DFT results

We ran TASK on r2SCAN geometries on Pb-substituted β-Ga2O3 (C2/m, Pb on Ga sites, Pb/(Pb+Ga) = 8.33 at.%, 3.2×10²¹ cm⁻³) (neutral dopant in a periodic supercell, site coordinated by 6 O, undoped r2SCAN lattice parameters, Cs site symmetry, without SOC) (remark: not checked against measurements; a negative gap means that bands overlap; its carriers are neither clearly free nor bound) and found that its theoretical energy gap between the highest occupied and lowest unoccupied bands of the doped cell on the k-point mesh is -0.026 eV.